{"compound": "SiC", "space_group": "P3m1, no. 156", "system": "CB electrons", "method": "r2SCAN+SOC", "600 K Seebeck coefficient when doped to 1e+18 carriers per cubic centimeter [uV/K]": -569, "600 K Seebeck coefficient when doped to 1e+19 carriers per cubic centimeter [uV/K]": -372, "600 K Seebeck coefficient when doped to 1e+20 carriers per cubic centimeter [uV/K]": -186}
{"compound": "zinc sulfide ZnS", "space_group": "P3m1, no. 156", "system": "hole carriers", "method": "HSE06+SOC", "600 K Seebeck coefficient when doped to 1e+18 carriers per cubic centimeter [uV/K]": 661, "600 K Seebeck coefficient when doped to 1e+19 carriers per cubic centimeter [uV/K]": 463, "600 K Seebeck coefficient when doped to 1e+20 carriers per cubic centimeter [uV/K]": 273, "600 K Seebeck coefficient when doped to 1e+21 carriers per cubic centimeter [uV/K]": 111}
{"compound": "Ge5Te4Se", "space_group": "C2/m, no. 12", "system": "hole carriers", "method": "r2SCAN+SOC", "remark": "The undoped crystal's own electrons and holes change the coefficient by 10 μV/K or more up to 10¹⁸ per cm³ at 300 K, up to 10¹⁹ at 600 K and up to 10²⁰ at 900 K, and the second set's often at heavier doping and lower temperature too. Those values hang on the gap, and on giving electrons and holes the same relaxation time. r2SCAN usually makes a gap too narrow. HSE06 gives these bands a gap of 0.27 eV", "600 K Seebeck coefficient when doped to 1e+20 carriers per cubic centimeter [uV/K]": 157}
{"compound": "WAl5 intermetallic", "space_group": "P6322, no. 182", "system": "CB electrons", "method": "HSE06+SOC", "600 K Seebeck coefficient when doped to 1e+19 carriers per cubic centimeter [uV/K]": 0}
{"compound": "InSiS3", "space_group": "C2/m, no. 12", "system": "hole carriers", "method": "HSE06+SOC", "600 K Seebeck coefficient when doped to 1e+18 carriers per cubic centimeter [uV/K]": 730, "600 K Seebeck coefficient when doped to 1e+19 carriers per cubic centimeter [uV/K]": 531, "600 K Seebeck coefficient when doped to 1e+20 carriers per cubic centimeter [uV/K]": 334, "600 K Seebeck coefficient when doped to 1e+21 carriers per cubic centimeter [uV/K]": 140}
{"compound": "HgCdTeS", "space_group": "R3m, no. 160", "system": "hole carriers", "method": "HSE06+SOC", "600 K Seebeck coefficient when doped to 1e+18 carriers per cubic centimeter [uV/K]": 8, "600 K Seebeck coefficient when doped to 1e+19 carriers per cubic centimeter [uV/K]": 159, "600 K Seebeck coefficient when doped to 1e+20 carriers per cubic centimeter [uV/K]": 108}
{"compound": "calcium aluminum hydride CaAlH5", "space_group": "P21/c, no. 14", "system": "CB electrons", "method": "HSE06+SOC", "600 K Seebeck coefficient when doped to 1e+21 carriers per cubic centimeter [uV/K]": -36}
{"compound": "alpha-CsHF2", "system": "hole carriers", "method": "HSE06+SOC", "600 K Seebeck coefficient when doped to 1e+18 carriers per cubic centimeter [uV/K]": 803, "600 K Seebeck coefficient when doped to 1e+19 carriers per cubic centimeter [uV/K]": 605, "600 K Seebeck coefficient when doped to 1e+20 carriers per cubic centimeter [uV/K]": 408, "600 K Seebeck coefficient when doped to 1e+21 carriers per cubic centimeter [uV/K]": 222}